Simulation summary

crystal & symmetry & functional & result \\
\hline
Ti$_{5}$SiO$_{12}$ & P1 & MACE-MPA-0 (machine-learned potential) & highest Γ-point phonon frequency of the simulation cell 982.0 cm-1; ΔH$_{mix}$ relative to SiO$_{2}$ (C2/c) and TiO$_{2}$ (C2/c) 10.95 meV atom⁻¹ \\
Rb$_{3}$Tl$_{2}$AgO$_{2}$S & P$\bar{4}$m2 & MACE-MPA-0 (machine-learned potential) & highest Γ-point phonon frequency of the simulation cell 511.0 cm-1 \\
Cs2KNaAu2As2 & Pm & SevenNet-l3i5 (machine-learned potential) & highest Γ-point phonon frequency of the simulation cell 218.2 cm-1 \\
Ti2W2Co3PtSi8 & C2/m & PET-OMat-S (machine-learned potential) & highest Γ-point phonon frequency of the simulation cell 433.2 cm-1 \\
Ag2Cu2AlInGa2Se4Te4 & C2 & PBEsol & highest Γ-point phonon frequency of the simulation cell 322.1 cm-1; ΔH$_{mix}$ relative to AgCuAlGaSe$_{2}$Te$_{2}$ (C2) and AgCuInGaSe$_{2}$Te$_{2}$ (C2) 3.167 meV atom⁻¹ \\
K$_{2}$PdCdHgCl$_{8}$ & Cm & MACE-MPA-0 (machine-learned potential) & highest Γ-point phonon frequency of the simulation cell 325.6 cm-1 \\
FeCoPt$_{6}$Ni$_{6}$ & Cm & SevenNet-0 (machine-learned potential) & highest Γ-point phonon frequency of the simulation cell 290.4 cm-1; ΔH$_{mix}$ relative to CoPt$_{3}$Ni$_{3}$ (R3m) and FePt$_{3}$Ni$_{3}$ (R3m) 3.003 meV atom⁻¹ \\
Ti$_{2}$GeO$_{6}$ & C222 & MACE-MPA-0 (machine-learned potential) & highest Γ-point phonon frequency of the simulation cell 925.1 cm-1 \\